| Formula | Method | Remark | log10 k$_{b}$ (s⁻¹ per site, unit coverages) at 300 °C |
|---|---|---|---|
| SiBrCH3(ads) → SiCH3(ads) + Br(ads) on the Mo(110) surface | harmonic transition-state theory on rev-vdW-DF2 | this method missed its lab check on barriers; no saddle, as the path falls straight to the products; a reactant or product has no intact minimum | -2.8 |
| the reaction MoF5* + Si* → MoF4* + SiF* on Si-terminated tetragonal MoSi2(112) | harmonic transition-state theory on r2SCAN+rVV10//rev-vdW-DF2 | the same calculation in rev-vdW-DF2 missed its lab check on barriers; the surface itself rearranges; further bonds break past the saddle | 1.2 |